Simulation summary

We ran r2SCAN on Ag₃Au₇Zn₂ (space group P2/m, #10) and found that its permittivity at 633 nm (ε1) is -17 and its permittivity at 633 nm (ε2) is 7.9.